Formula & Space group & Functional & Remark & Net magnetic moment [μB/atom] \\
\hline
Sc2SeS2 & Fddd & r²SCAN+rVV10 & - & 0.00 \\
monoclinic BiPtTiO$_{6}$ (bismuth platinum titanium oxide) & C2, monoclinic & HSE06+D3 & - & 0.00 \\
hexagonal Y$_{9}$C (yttrium carbide) & P6$_{3}$/mmc, hexagonal & r2SCAN & the magnetic order is undecided & 0.00 \\
tetragonal CoSnNbO$_{6}$ (cobalt tin niobium oxide) & P4$_{2}$nm, tetragonal & r²SCAN+U+rVV10 & - & 0.00 \\
tetragonal Ba$_{3}$Sc$_{2}$V$_{2}$P$_{2}$O$_{5}$ & I4/mmm, tetragonal & r2SCAN & - & 0.00 \\
ScAl4Bi4 & P1 & r²SCAN+rVV10 & - & 0.00 \\
tetragonal K$_{15}$BiO$_{4}$(PO$_{4}$)$_{4}$ & I$\bar{4}$, tetragonal & r2SCAN & - & 0.00 \\
orthorhombic Cr$_{2}$Ga$_{3}$Si (chromium gallium silicide) & Cmce, orthorhombic & r2SCAN & - & 0.07 \\
rhombohedral YCrNbO$_{7}$ (yttrium chromium niobium oxide) & R$\bar{3}$, rhombohedral & r²SCAN+rVV10 & - & 0.00 \\
monoclinic Au$_{2}$SbO$_{3}$ & C2/m, monoclinic & r²SCAN+rVV10 & the magnetic order is undecided & 0.03 \\
tetragonal Ac$_{3}$Fe$_{2}$Ge$_{6}$ (actinium iron germanide) & P$\bar{4}$m2, tetragonal & r2SCAN & the magnetic order is undecided & 0.06 \\
tetragonal intermetallic Fe$_{3}$Rh$_{4}$In & I4/mmm, tetragonal & r2SCAN & - & 1.68 \\
monoclinic intermetallic Ti$_{2}$Mo$_{3}$Al$_{5}$ & C2/m, monoclinic & r2SCAN & - & 0.00 \\
La3Sc2AlO9 & P-1 & r2SCAN & - & 0.00 \\
monoclinic intermetallic KBi$_{2}$ & C2/m, monoclinic & r²SCAN+rVV10 & - & 0.00 \\
LaCo2As3 & P-1 & r²SCAN+rVV10 & - & 0.09 \\